First-principles data

When Al3PAs2 [Imm2, orthorhombic] is calculated with HISS, the theoretical Eg is 2.41 eV.
When tetragonal BaTiO3 [P4mm] is calculated with HSE06, the theoretical Eg is 3.37 eV. Measurements on it find a band gap of 3.22 eV (perovskite).
We ran r2SCAN on IrRu [P4/nmm, tetragonal] (same cell size and shape as RuNi) and found that its theoretical Eg is 0.00 eV.
We ran PBEsol on SnCuAgZr [F-43m, cubic] and found that its theoretical Eg is 0.00 eV.
When IrZrAs [F-43m, cubic] (same cell size and shape as TiIrAs) is calculated with LDA, the theoretical Eg is 1.14 eV.
We ran HSE06 on Na2RbAs [Fm-3m, cubic] and found that its theoretical Eg is 1.11 eV.
We ran r²SCAN0 on Li2MgSiTe4 [I-42m, tetragonal] (uniaxial [100] strain of +2%) and found that its theoretical Eg is 3.08 eV.
When Mn8B3C [P422, tetragonal] is calculated with HSE06, the theoretical Eg is 0.00 eV.
When Ge3TiO8 [Pmmm, orthorhombic] (same cell size and shape as Ge3SiO8) is calculated with HSE06, the theoretical Eg is 3.33 eV.
We ran HSE06 on delta-TiN (+1.2% shear deformation between [001] and [110]) and found that its theoretical Eg is 0.00 eV. In the lab, unstrained TiN (rock-salt (B1), Fm-3m) shows a band gap of 0 eV (a metal, no gap).
We ran HISS on In2SbSe [P4/mmm, tetragonal] and found that its theoretical Eg is 0.00 eV.
When PdInAu [F-43m, cubic] is calculated with rev-vdW-DF2, the theoretical Eg is 0.00 eV.
When InWO4 [P21/c, monoclinic] (uniaxial [100] strain of -1.2%) is calculated with HSE06, the theoretical Eg is 0.00 eV.
When Hf2Lu2O7 [C2/m, monoclinic] is calculated with DD-r²SCANH, the theoretical Eg is 7.07 eV.
We ran N12-SX on NbAlMg2O6 [Fm-3m, cubic] and found that its theoretical Eg is 3.44 eV.
When PbSbTe3 [P21/m] is calculated with HSE12+SOC, the theoretical Eg is 0.00 eV.